Cl diffusion along the Σ3(112)[1-10] symmetric tilt GB in fcc Ir | PBEsol (remark: the same calculation in r2SCAN missed its lab check) | energy difference between substitutional Cl and the most stable state of Cl there: 0.00 eV | E(Cl_Ir + V_Ir pair) − E(most stable Cl state there): 0.85 eV | ΔE_int for Cl (interstitial or interstitialcy, relative to the most stable Cl state there): 2.00 eV
SiH₃SiHSiH₃ adsorbed on Ni-terminated δ-Ni₂Si(100) (axes b < a < c) precovered with 2.9 CH₂CHCH₂ per nm², slab cell with a surface area of 1.05 nm² | optB88-vdW//rev-vdW-DF2 (remark: the same calculation in rev-vdW-DF2 missed its lab check on clean surfaces; the layer rearranges into a higher form than its reference, and a lower one may exist; an adsorbate has partly split; an adsorbed state may be short-lived; a bond is so stretched that an adsorbate may be little more than its pieces) | ΔE_ads relative to the clean surface (positive = weaker adsorption): 1.73 eV
tetragonal Nb₄N₃ (I4/mmm, #139), Ge diffusing by the vacancy mechanism, Nb-site substitutional–vacancy pair, vacancy also on the Nb site | PBEsol on r2SCAN geometries (remark: not checked against measurements) | solute–vacancy binding enthalpy at 0 K (positive when the pair is bound): 0.22 eV
m-ZrO₂, Sc–Ge complex (Sc_Zr–Ge_Zr), charge 0, spin 1/2, about C1 symmetry, nucleus: Zr with 7 O at 2.04 to 2.29 Å, 6.73 Å from the atom with the most spin | PBEsol on HSE06 geometries (remark: a lower, rearranged state exists; the isotropic part is numerically unsure by about 3 MHz; the isotropic part lacks core polarization) | isotropic component of the ⁹¹Zr hyperfine tensor: -1.61 MHz
reaction MoH2(cyclo[CCHCHCHCH])(Cp)* → MoH2(Cp)* + cyclo[CCHCHCHCH]* on Si-terminated Mo5Si3(110) | r2SCAN+rVV10//rev-vdW-DF2 (remark: the same calculation in rev-vdW-DF2 missed its lab check) | forward barrier E_a,fwd, referenced to the adsorbed reactant: 0.40 eV
tetragonal PbTiO₃ (P4mm, #99), Li in an interstitial position (Liᵢ) | r2SCAN | Q_Bader(Li), q = +1: 0.87 e
amorphous Ga-Zn oxide (Ga:Zn = 1:5), O atom (of a hydroxyl; neighbours Zn at 1.99 Å (which has 4 O), Zn at 2.03 Å (4 O), Zn at 2.31 Å (5 O); H at 0.966 Å; 0.97 Å from the defect) at an O vacancy holding two H (charge +2; as one H on metal and a hydroxyl; the missing O was bonded to 4 Zn; nearest metals Zn at 1.9 Å, Zn at 1.9 Å, Zn at 2.3 Å, Zn at 2.9 Å and Zn at 3.1 Å) | LAK ΔSCF on r2SCAN geometries (remark: a learned potential made the glass; without the cell's charged background, about 0.2 eV higher per unit of positive charge) | XPS chemical shift ΔE_b of the O 1s level relative to its mean in the defect-free film: 1.53 eV
pristine Al(111), ordered monolayer of the phosphonic acid C2H7O3P (R-PO(OH)2 → RPO3H* + ½ H2, R = ethyl), packing density 4.15 molecules/nm², 2 per supercell | optB88-vdW on rev-vdW-DF2 geometries (remark: not checked against measurements; a thicker slab binds a little more weakly) | grafting energy per molecule from the vapour onto the ungrafted surface (favourable when negative): -2.86 eV
Ni(iPr-amd)2* → Ni(CH₃CH(CH₂)NC(CH₃)NCH(CH₃)CH₃)(iPr-amd)* + H* on Al/Ni-terminated NiAl(110) precovered with 1.8 CH₃CH(CH₂)CH₃ per 100 Å², 1.64 nm² cell, iPr-amd: N,N'-diisopropylacetamidinate | rev-vdW-DF2 (remark: this method missed its lab check on clean surfaces' barriers; any barrier to entering the layer is left out) | TS energy vs. gas-phase reactant: -0.71 eV
beryllium-doped InAlP₂ (P-4m2) containing 3.4×10²⁰ cm⁻³ of substitutional Be_In (3.12% of that sublattice), atomically ordered alloy, neutral dopants on a regular lattice, r2SCAN cell of the dopant-free crystal, SOC off | TASK on r2SCAN geometries (remark: the same calculation in HSE06 missed its lab check) | optical m* (undoped host, RBA, same hole density p): 0.580 mₑ | unscreened free-carrier plasma energy from rigid emptying of the undoped host's valence bands to the same hole concentration: 0.899 eV
Al-substituting W at the [001] symmetric tilt Σ5 (210) grain boundary in CsCl-type RuAl, solute on the most highly compressed Al site, 1.19 nm² of boundary per solute atom | r2SCAN (remark: not checked against measurements) | E_seg vs. substitutional solute in bulk RuAl (E_seg < 0: segregation favored): 1.40 eV
α-quartz SiO₂ (P3₂21, #154), F–Al complex (Fᵢ–Al_Si), μ_tot(q = 0) = 0 μB, μ_tot(q = -1) = 1 μB | r2SCAN (remark: the same atoms are lower as another defect; a lower electronic state was found; one vibration describes it poorly; such values missed their lab check) | Huang–Rhys factor on the q = 0 potential energy surface, starting from the q = -1 structure: 30 | effective vibrational energy ħΩ of the charge 0 state along the 0/-1 configuration coordinate: 50 meV | Huang–Rhys factor on the q = -1 potential energy surface, starting from the q = 0 structure: 87 | effective vibrational energy ħΩ of the charge -1 state along the 0/-1 configuration coordinate: 47 meV
the aqueous oxidation of the Ge-Ge bond of Ge(OGeH3)3-GeH3 (a cluster model of germanium under its native oxide) by H2O2, 3 further explicit waters, etchant at 1 mol/L, multistep oxidation | ωB97M-V/SMD//B3LYP-D4 (remark: this method missed its lab check; the change with temperature is unreliable; ωB97M-V's barriers for Ge and SiGe are far above those from measured etch rates) | ΔG‡(80 °C, largest rise from reactants or any earlier minimum): 134.4 kJ mol⁻¹ | log10 of the Eyring rate constant per bond (s⁻¹) at 80 °C and 1 M etchant: -7.0
HfO₂, recoiling O atom, monoclinic baddeleyite structure with a < b < c and β = 99°, knocked-on atom with 4 bonded Hf neighbours, 192-atom cell, 0 K, initial velocity along [1 0.58 -0.25], 31° from aiming at a bonded neighbour, path missing the O atom 2.8 Å ahead by 1.0 Å, single trajectory after a 35.7 eV recoil | r2SCAN molecular dynamics | instantaneous KE of the primary recoil (t = 27.63 fs): 15.83 eV | instantaneous KE of the primary recoil (t = 41.5 fs): 5.51 eV | instantaneous KE of the primary recoil (t = 62.92 fs): 1.20 eV | instantaneous KE of the primary recoil (t = 93.46 fs): 0.20 eV | instantaneous KE of the primary recoil (t = 139.31 fs): 0.24 eV | instantaneous KE of the primary recoil (t = 209.43 fs): 0.52 eV
Zn on Hf's site near the interface of amorphous HfO2 on amorphous InGa3Zn2O8, 1.7 Å into the amorphous HfO2 from interface 1, at a site bonded to 6 O, Fermi level at the VBM of amorphous InGa3Zn2O8, against hcp Zn and hcp Hf | HISS (remark: one site in one model; not converged with the cell's size; a hybrid's energy for a metal is a doubtful reference; not checked against measurements) | defect formation energy in charge state -1: 12.04 eV | defect formation energy in charge state -2: 14.19 eV
OH-terminated amorphous InGaZnO₄ (6.9 OH nm⁻²), F atom (in a molecule with no bond to the surface; bonded to Cl; accepting an H bond from O; one of 2 alike) of intact adsorbed ClF3, surface concentration Γ = 0.86 nm⁻² | PBEsol ΔSCF on r2SCAN+rVV10 geometries (remark: not checked against measurements; one small patch, and a learned potential made the glass; the surface is metastable, as it has a lower form; at best metastable, as a reacted form is lower; less sure, as electrons probably drifted into a level that the hole pulls down; a charge-transfer final state, so the main line may lie higher) | F 1s BE shift from the 2-atom average of F bonded to Cl in gas-phase ClF₃: -3.14 eV